{"formula": "Rb2HgSnO4", "sg": "P4/mmm", "xc": "r2SCANh", "net magnetization [μB per atom]": 0.00}
{"formula": "RaMn2ThO6", "sg": "Pmc21, orthorhombic", "xc": "r2SCAN", "net magnetization [μB per atom]": 0.80}